ωB97M-V/SMD//B3LYP-D4 predicts that the intermediate in the aqueous cleavage of the Si-H bond of Si(OH)-H on an edge of a ten-atom cage cut from silicon and capped with H, as on a (100) face (a cluster model of silicon) by OH⁻ (3 further explicit waters, etchant at 1 mol/L, associative path; at this point: adduct) has a Si–H(leaving group) Wiberg bond index of 0.84, an intrinsic atomic orbital partial charge on the central silicon atom of 0.99 e and an IAO atomic charge on the departing H atom of -0.21 e.
r2SCAN+rVV10 predicts that zinc blende Al<sub>0.67</sub>Sc<sub>0.33</sub>N doped with Si on 6.25% of cation sites, charge-compensated by cation vacancies on 2.08% of cation sites (stress-free, one quasi-random Al28Sc16Si3N48 cell) has a cell volume normalised by the number of cation sites of 23.13 Å3.
HSE06 gives Al on Mo's site in a stack of monoclinic HfO2(010) between Mo(110) electrodes with 5.6 more O per nm² (in the electrode's outer plane at interface 1, at a site bonded to 9 Mo + 2 O, 9.4×10¹³ per cm²) (remark: one site in one model; a hybrid's energy for a metal is a doubtful reference; not checked against measurements) a formation energy at the electrode's Fermi level (against fcc Al and bcc Mo) of -1.28 eV.
optB88-vdW//r2SCAN+rVV10 predicts that the reaction Zr(NMe2)4 → C8H23N4Zr* + H* (by C-H scission; Zr(NMe2)4 = tetrakis(dimethylamido)zirconium) at a full inhibitor layer of aniline (bound by aniline → C6H6N* + ½ H2; 2.0 per nm²), less one molecule per cell, on bare W(110) surface (1.48 nm² cell) (remark: not checked against measurements) has an energy change of reaction from isolated reactants to adsorbed products of -3.44 eV.
HSE06 predicts that tetragonal Hf<sub>0.25</sub>Zr<sub>0.75</sub>O<sub>2</sub>:Ce (P42/nmc, Ce at 3.12% of cations) (stress-free, one quasi-random Zr24Hf7CeO64 cell) (remark: not checked against measurements) has a theoretical band gap (counting any defect levels) of 4.5 eV.
rev-vdW-DF2 gives the surface reaction Al(N(CH<sub>3</sub>)<sub>2</sub>)2(ads) + IrF<sub>6</sub>(ads) → Al(N(CH<sub>3</sub>)<sub>2</sub>)2F(ads) + IrF<sub>5</sub>(ads) on Al/Ir-terminated IrAl(110) (remark: this method puts whole depositions too far uphill; the surface itself rearranges) a surface reaction energy ΔE, each adsorbate in its own cell of -2.92 eV.
B3LYP-D4/C-PCM gives the first transition state in the aqueous cleavage of the Si-N bond of SiF3-N(SiH3)2 (a cluster model of silicon nitride) by HF with HCl (3 further explicit waters, etchant at 1 mol/L, its parts already together, associative path; at this point: Si-F forms) a distance between the central Si and the leaving N of 1.686 Å, an unsigned wavenumber of the imaginary mode of 121 cm-1, a length of the forming Si–F bond of 2.380 Å and an angle of the bond being formed to the leaving-group bond of 82 °.
HSE06 ΔSCF on r2SCAN geometries gives As on O's site in bixbyite In2O3 (Ia-3) (charge +1, atom: In with 4 O at 2.08 to 2.18 Å and 1 As at 2.40 Å, 2.4 Å from the defect) (remark: such values missed their lab check, which had only other elements) an In 3d XPS chemical shift vs. the equivalent site in the defect-free crystal of 0.34 eV and an In 3d XPS chemical shift vs. the mean of all indium sites in the defect-free crystal of 0.36 eV.